Calculated properties

According to r2SCAN, Al substituting for B (site 2 of 3) in KB3S5 (P1) (1 in 12) has an a-axis length of 5.404 Å, a length of lattice vector b of 6.137 Å, a c-axis lattice parameter of 6.757 Å, an average nearest-neighbor distance at the 3-coordinate dopant site of 2.225 Å and a volumetric strain based on volume per atom of 3.132 %.

At the r2SCAN level, Rh replacing Si in alpha-iron disilicide (1/16 substitution) shows an a-axis length of 2.676 Å, a c-axis lattice parameter of 5.178 Å, an average nearest-neighbor distance at the 5-coordinate dopant site of 2.495 Å and a volumetric strain based on volume per atom of 1.039 %.

At the r2SCAN level, In substituting for Pd in SrPdAgGe2 (I-4m2) (1 in 5) shows an a-axis length of 4.455 Å, a c-axis lattice parameter of 10.59 Å, an average nearest-neighbor distance at the 4-coordinate dopant site of 2.783 Å and a volumetric strain based on volume per atom of 2.170 %.

According to r2SCAN, Br replacing B in hexagonal B1 Pt2 (P6₃/mmc, No. 194) (1/8 substitution) has an a-axis length of 3.061 Å, a c-axis lattice parameter of 10.09 Å, an average nearest-neighbor distance at the 6-coordinate dopant site of 2.451 Å and a volumetric strain based on volume per atom of 6.622 %.